First-principles data

titanium niobium oxide (TiNbO$_4$) (I$\bar{4}$m2), +3.38% shear, axes [100] and [001]; DFT (PBE); theoretical E$_g$: 0.00 eV
lithium indium oxide (LiInO$_2$) (I4$_1$/amd), (001) plane strained biaxially by +2.4%; DFT (PBE); strain energy: 6.833 meV per atom; avg. in-plane stress (+ = tension): 4.006 GPa
PdFeCoNi (Pmm2); r2SCAN meta-GGA; density of states within about 0.2 eV of the Fermi energy: 0.738 states/eV per atom; mean carrier speed at the Fermi energy: 3.372 10⁵ m/s; electron spin polarization in an energy window around E$_F$: -61.84 %; maximum atom-resolved spin moment: 3.012 Bohr magnetons
breithauptite (NiSb) (P63/mmc), +1% uniaxial strain along [0001]; MACE-MPA-0 (machine-learned potential); strain energy: 0.798 meV per atom; σ$_{uniaxial}$ (tensile > 0): 1.420 GPa
vanadium tin selenide (VSnSe$_4$), 2D sheet, +1% in-plane uniaxial strain perpendicular to the shortest lattice vector; DFT (PBEsol) (remark: doubtful); electron spin polarization in an energy window around E$_F$: 47.94 %; maximum atom-resolved spin moment: 0.816 Bohr magnetons
nickel manganese germanide (Ni$_4$MnGe$_3$) (I4/mmm); DFT (PBE) (remark: doubtful); density of states within about 0.2 eV of the Fermi energy: 1.175 states/eV per atom
Y2GeSiO7 (Cm); r2SCAN meta-GGA; m$_e$*: 0.48 mₑ
vanadium tantalum germanide (VTaGe$_2$) (Pmm2); DFT (PBEsol); formation energy from the elements: -0.21 eV per atom
cobalt iron nitride (CoFeN$_2$) (P$\bar{4}$m2), (001) plane strained biaxially by +1.6%; PET-OMat-S (machine-learned potential) (remark: without LO-TO splitting); highest Γ-point phonon frequency: 611 cm⁻¹
Pb2HgH6 (I4/mmm); r2SCAN meta-GGA; formation energy from the elements: 0.50 eV per atom
GePb$_3$C$_3$Sn (Pm), (100) plane strained biaxially by -2%; DFT (PBEsol); cell length a: 6.869 Å; b-axis length: 3.693 Å; lattice parameter c: 6.707 Å; mass density: 8.738 g/cc; mean NN distance: 2.288 Å; d$_{min}$(Pb–first shell): 2.252 Å
strontium bismuth niobium oxide (Sr$_2$BiNbO$_6$) (P4/mmm); SevenNet-l3i5 (machine-learned potential); atomic volume: 15.6 A^3/atom